WCl5 adsorbed on the silicon-terminated (112) face of tetragonal WSi2 already covered with 6.4 chlorine atoms per square nanometer, 1.24 nm² cell by rev-vdW-DF2 (remark: the surface itself rearranges; the layer has a lower arrangement that the search missed; may include a further rebuilding of the surface) => shortest bond from adsorbate Cl to surface Si 2.29 Å, longest W-Cl bond length within the adsorbate 2.57 Å